* Al2CuCo3 in P3m1, pressure: 6 GPa: DFT-LDA net spin moment 0.26 μB/atom
* PbHfSr2O6 in R3: HSE computed smallest direct gap 4.163 eV, hole eff. mass (directional harmonic avg.) 1.040 m0
* Cr5Nb in Cmmm: HSE electronic density of states near the Fermi level (within about 0.2 eV) 0.446 states/eV per atom
* CdGa2ZnBa in I-4m2: PBEsol+D3 (remark: doubtful: it includes the strain energy of another functional's geometry) ΔE_f -0.35 eV per atom
* alpha-AuTi, biaxially strained by -2% in the (001) plane: rSCAN computed band-gap energy 0.00 eV
* MoRu2CrN4 in P-3m1: SevenNet-0 (machine-learned potential) atomic volume 9.5 Å3/atom
* Ta4CdC3 in P63/mmc: PET-OMAD-S (machine-learned potential) ΔE_f -0.56 eV per atom
* RuMnTa2 in P4/mmm: GGA-PBEsol lattice constant a 3.061 Å, c 6.257 Å, theoretical density 14.67 g cm⁻³, mean nearest-neighbour distance 2.647 Å
* Pr3Sn in Pm-3m: PBEsol+SOC computed band-gap energy 0.00 eV
* Al6Ag2CoRu in P3m1, biaxially strained by -2.4% in the (10-10) plane: GGA-PBEsol atomic volume 15.3 Å3/atom
* Sr2Cs2PAs in P4mm, biaxially strained by -2.25% in the (001) plane: PET-OMAD-S (machine-learned potential) strain energy 4.203 meV per atom, average in-plane stress (tensile positive) -0.793 GPa
* 2H-BaNiO3 in P63/mmc: HSE computed smallest direct gap 3.355 eV, hole eff. mass (directional harmonic avg.) 4.498 m0
* Au2Ni in C2/m: EAM (force field) incompressibility 153 GPa
* AlInCaSe4 in I-4: GLLB-SC (remark: doubtful) hole eff. mass (directional harmonic avg.) 1.608 m0
* Pb2Mg2SSe3 in P3m1: SCAN0 computed band-gap energy 2.51 eV
* Y2Ca2O4IBr in P4mm: BEEF-vdW electron effective mass m* 0.51 m0